Computed values

r²SCAN+rVV10 predicts that the TaAs (103) (I4₁md)/NbAs (103) (I4₁md) interface has a work of separation W_sep of 2.30 J/m^2, a shortest interatomic distance across the interface of 2.74 Å and a contact potential difference V_CPD of -0.0293 eV.

r²SCAN+rVV10 with HSE06 band edges predicts that a film of LuVO₄ (100) (I4₁/amd) on YVO₄ (100) (I4₁/amd) has a VBO (film relative to the substrate) of 0.112 eV and a CBO (film relative to the substrate) of 0.0793 eV.

r²SCAN+rVV10 with HSE06 band edges gives the Nb (100) (Im-3m)/Ag₂ZnSiS₄ (010) (Pc) interface (remark: this method failed a lab check: a barrier's change between two metals on one substrate) a φBn of 1.21 eV and a φBp of 1.77 eV.

a dielectric-dependent hybrid + spin-orbit coupling predicts that β-Ga2O3/β-AlGaO3 on β-Ga2O3(010) (remark: this method failed a lab check: barrier for holes) has a VBO (first layer relative to the second layer) of 0.0169 eV.

r²SCAN+rVV10 gives the Mo (110) (Im-3m)/Tl₂O (0001) (R-3m) interface a shortest interatomic distance across the interface of 2.76 Å and an interface dipole barrier of 0.897 eV.

r²SCAN+rVV10 gives the Cu (100) (Fm-3m)/ScNbO₄ (010) (P2/c) interface (remark: this method failed a lab check: work of separation) a work of separation W_sep of 1.05 J/m^2.

r²SCAN+rVV10 with HSE06 band edges predicts that a film of BaTiO₃ (010) (Amm2) on Bi₂Al₄O₉ (010) (Pbam) has a VBO (film relative to the substrate) of 0.318 eV and a CBO (film relative to the substrate) of -0.0262 eV.

r²SCAN+rVV10 gives Pnma Co2Si(100) on R3m InSe(0001), fit 2 a shortest interatomic distance across the interface of 2.27 Å and an interface dipole barrier of -0.645 eV.